Simulation summary

- Ca3Si5 (P-62m): r2SCAN formation energy -0.43 eV atom⁻¹